Calculated properties

compound; method; result
P63mc InN(11-20) on top of P21/c TlAsS2(001); r2SCAN+rVV10; "work of separation 1.17 J/m²; shortest distance across 1.90 Å; interface dipole 0.15 eV"
Fm-3m VN(100) on top of P63/mmc Hf(10-11); r2SCAN+rVV10; "work of separation 3.67 J/m²; shortest distance across 2.09 Å; contact potential -0.27 eV"